First-principles data

When the (10-13) surface of CrGdO6Te (space group P-31c, trigonal) is calculated with r²SCAN+U (remark: may be polar), the γ_surf is 1.3 J m⁻².
We ran DFT (r2SCAN) on the (11-22) surface of BPt2Sc (space group P6_222, hexagonal) and found that its γ_surf is 1.9 J m⁻².
We ran DFT (r2SCAN) on the (001) surface of Ge4Ni15Zn (space group P4/mmm, tetragonal) and found that its γ_surf is 2.2 J m⁻².
When the (122) surface of Cd4STe3 (space group Pmm2, orthorhombic) is calculated with r²SCAN+rVV10, the γ_surf is 0.4 J m⁻².